Simulation summary

SF4(ads) on bare α-phase Al2O3(0001), molecular adsorption, coverage 0.73 nm⁻² by r2SCAN+rVV10 (remark: partly dissociated, with a bond stretched by over 18%; at best metastable, as a reacted form is lower in r2SCAN+rVV10) → shortest adsorbate–surface S–O distance 2.04 Å, shortest adsorbate–surface F–Al distance 1.78 Å, maximum change in S–F bond length upon adsorption 0.408 Å